Computed values

Formula & Symmetry & System & Method & Remark & Result \\
\hline
ZrPtZnIn intermetallic & F$\bar{4}$3m & (110) facet, 9.3 Å film & GGA-PBEsol & doubtful & work function φ 4.49 eV \\
SrIrPdGa$_{2}$ intermetallic & P4/nmm & (100) facet, 4.3 Å film & r2SCAN meta-GGA & - & work function φ 2.98 eV \\
LaRh intermetallic & P2$_{1}$/m & - & GGA-PBEsol & - & atomic volume 22.6 Å3/atom \\
AsSY & Pnma & (010) facet, 5.7 Å film & GGA-PBEsol & - & work function φ 4.65 eV \\
rhombohedral BaTiO3 & R3m & Cr substituting for Ti, 25% Cr & LC-ωPBE & - & calculated E$_{LUMO}$ − E$_{HOMO}$ 8.232 eV; cell spin magnetic moment 2 Bohr magnetons; highest spin moment of any atom 1.661 Bohr magnetons \\
GeGa4Se7 & Pc & Sb substituting for Se (site 2 of 7), 1 in 28 & GGA-PBEsol & doubtful: the moment doesn't fit the electron count, so bands are partly filled on this k-mesh & calculated width of the largest electronic gap close to E$_{F}$ 1.141 eV; calculated E$_{LUMO}$ − E$_{HOMO}$ 0.000 eV \\
lanthanum iron silicide LaFe$_{2}$Si & R$\bar{3}$m & (11$\bar{2}$0) facet, 6.1 Å film & r2SCAN meta-GGA & - & work function φ 3.66 eV \\
RuRhNiAl3 & P4mm & Ga substituting for Al (next to 6 Al, 4 Ni and 4 Ru), 1 in 12 & HSE06 hybrid DFT & - & energy of substitution 0.68 eV \\